- one added water molecule (whole or as two hydroxyls) in amorphous In-Zn oxide (In:Zn = 1:3), mean over sites beside voids: DD-PBE0 (remark: a learned potential made the glass; not checked against measurements, and a related check on crystals missed; the sites that gave a value needn't be typical) E(2 OH) − E(intact molecule) -0.51 eV
- extra H₂O molecule, whole or dissociated into two OH groups, in amorphous Ga-Zn oxide (Ga:Zn = 5:1), at a site beside a void where it rests at charge 0 as a whole molecule, with O bonded to Ga at 2.14 Å: hybrid DFT (HSE06) (remark: a learned potential made the glass; not checked against measurements, and a related check on crystals missed; one site in one model) E(2 OH) − E(intact molecule) 0.09 eV